{"compound": "B5O3N3", "space_group": "Ama2", "system": "temperature: 1600", "method": "PET-MAD corrected by r²SCAN, by classical dynamics", "mean CLTE, 300 K to 1600 K (MD, DFT-corrected potential) [10⁻⁶/K]": 26.7}